Computed values

Q: What does PBEsol+DMFT give for Ba2YFe3O8 in P4/mmm, No. 123?
A: The largest lasting moment of a d shell in the paramagnet is 4.656 μB and the largest instantaneous moment of a d shell is 4.688 μB.

Q: What does PBEsol+DMFT give for Fe2Co2Si in R-3m, No. 166 (in the Fe2Co2Al lattice)?
A: The largest lasting moment of a d shell in the paramagnet is 2.076 μB and the largest instantaneous moment of a d shell is 2.454 μB.

Q: What does PBEsol+DMFT give for dimanganese trisulfide in R-3c, No. 167 (1.5 GPa)?
A: The largest lasting moment of a d shell in the paramagnet is 1.967 μB and the largest instantaneous moment of a d shell is 2.591 μB.

Q: What does PBEsol+DMFT give for Ba2RuPbS6 in P4/mmm, No. 123?
A: The largest lasting moment of a d shell in the paramagnet is 1.829 μB and the largest instantaneous moment of a d shell is 2.252 μB.